Simulation summary

formula  method  remark  result
TiB(001)/ZnSnSb2(100) Schottky contact  r²SCAN+rVV10 with HSE06 band edges  this method failed a lab check: a barrier's change between two metals on one substrate  barrier height Φ_Bn 0.26 eV; barrier height Φ_Bp 0.10 eV
In2AsP(001) with an IrSn overlayer  r²SCAN  -  interfacial energy 0.82 J/m2
1L-h-BN in contact with NbN(100)  r²SCAN+rVV10  -  rigid work of separation 0.554 J/m2; interface distance d 3.054 angstrom; contact work function 3.120 eV; vacuum-level shift ΔE_vac upon sheet adsorption -0.707 eV
Ni(111) on top of rock salt-type SrO(001)  r²SCAN+rVV10  -  interface spacing 2.49 angstrom